Simulation summary

Crystal & Space group & Method & Result \\
\hline
SnV & No. 139 & r2SCAN & sizes of spin moments (with spin-orbit coupling, V) 1.40 μB \\
IrMn5Ti6 & No. 71 & r2SCAN & sizes of spin moments (with spin-orbit coupling, Ti) 0.61 μB; net spin moment (with spin-orbit coupling) 3.19 μB per formula unit \\
Cl6LiReTl & No. 163 & r2SCAN+rVV10 & sizes of spin moments (with spin-orbit coupling, Re) 1.77 μB \\
Cr5Se2Te6 & No. 12 & r2SCAN & sizes of spin moments (with spin-orbit coupling, Te) 0.20 μB; sizes of spin moments (with spin-orbit coupling, Se) 0.18 μB; net spin moment (with spin-orbit coupling) 14.53 μB per formula unit \\
HfLi4Pu3S8 & No. 166 & r2SCAN & sizes of spin moments (with spin-orbit coupling, Pu) 4.64 μB; net spin moment (with spin-orbit coupling) 15.53 μB per formula unit \\
Ba5H2N4Pu & No. 38 & r2SCAN & sizes of spin moments (with spin-orbit coupling, Pu) 3.26 μB; net spin moment (with spin-orbit coupling) 3.86 μB per formula unit \\
CFeMn2Ta & No. 123 & r2SCAN & sizes of spin moments (with spin-orbit coupling, Ta) 0.16 μB; sizes of spin moments (with spin-orbit coupling, Mn) 1.07 μB; sizes of spin moments (with spin-orbit coupling, Fe) 1.74 μB; net spin moment (with spin-orbit coupling) 0.28 μB per formula unit \\
As2N2NpPu2 & No. 12 & r2SCAN & sizes of spin moments (with spin-orbit coupling, Np) 1.59 μB; sizes of spin moments (with spin-orbit coupling, Pu) 3.98 μB; sizes of spin moments (with spin-orbit coupling, As) 0.17 μB; sizes of spin moments (with spin-orbit coupling, N) 0.16 μB; net spin moment (with spin-orbit coupling) 10.58 μB per formula unit \\
HfNi4Rh & No. 216 & r2SCAN & sizes of spin moments (with spin-orbit coupling, Ni) 0.43 μB; sizes of spin moments (with spin-orbit coupling, Rh) 0.41 μB; net spin moment (with spin-orbit coupling) 1.68 μB per formula unit \\
Ac2CoCuO6 & No. 12 & r2SCAN+U & sizes of spin moments (with spin-orbit coupling, Cu) 0.86 μB; sizes of spin moments (with spin-orbit coupling, Co) 2.75 μB; net spin moment (with spin-orbit coupling) 2.00 μB per formula unit \\
Am2FrLiO4 & No. 63 & r2SCAN & sizes of spin moments (with spin-orbit coupling, Am) 5.18 μB; net spin moment (with spin-orbit coupling) 11.67 μB per formula unit \\
BiMnZr4 & No. 62 & r2SCAN & sizes of spin moments (with spin-orbit coupling, Mn) 2.93 μB \\